Computed values

## Ba4CuAuO4Cl2 [C2/m]
r2SCAN results
electron effective mass: 0.87 m_e

## orthorhombic ScAlTa₂O₈ [#44]
r2SCAN results
hole effective mass mh* harmonically averaged over directions: 2.010 m_e